{"compound": "orthorhombic FeHgBaAs2", "space_group": "F222, orthorhombic", "method": "r²SCAN", "magnetic moment [μB/atom]": 0.00}
{"compound": "monoclinic Cr2K2Rb2O5", "space_group": "P21/c, monoclinic", "method": "r²SCAN", "magnetic moment [μB/atom]": 0.55}